DFT results

According to MS1, a thin film exposing the (111) face of Ti3Te (approx. thickness 7 Å, Zr instead of the outermost Ti) has an average DOS within approximately ±0.2 eV of the Fermi level of 0.987 states/eV per atom.
According to PBEsol, Se_Bi (site 2 of 2) in barium bismuth oxide (space group P-1) (substituted fraction x = 1/6) has an energy of substitution of 1.13 eV.
According to LDA, the (001) surface of MgIrGe (space group P4/nmm) (12.3 Å film) (remark: doubtful: it includes the strain energy of another functional's geometry) has a γ_surf of 0.96 J/m2.
At the LDA level, CdAt2 (space group R-3m) shows a theoretical E_gap of 1.14 eV.
At the r2SCAN level, Cu_i⁰ in Cu2ZnI4 (space group I-42m) (35-atom cell, chemical potentials of the pure elements) shows a formation energy E_f of 2.13 eV.
At the PBEsol level, a thin film exposing the (110) face of CaLa (~10 Å slab cut parallel to {100} of the cubic parent structure, with Ba occupying the outermost Ca sites) shows a work function of 2.53 eV.
According to r2SCAN+rVV10, Lu substituting for W in hexagonal WC (space group P-6m2) (1 in 18) (remark: doubtful: the average over energy may be far from the value at the Fermi level itself, and can even change the other way) has an average DOS within approximately ±0.4 eV of the Fermi level of 0.301 states/eV per atom.
According to PET-OMat-S (machine-learned potential), Co_Al in TiCu2Al (space group Fm-3m) (substituted fraction x = 1/8) has an energy of substitution of 1.06 eV.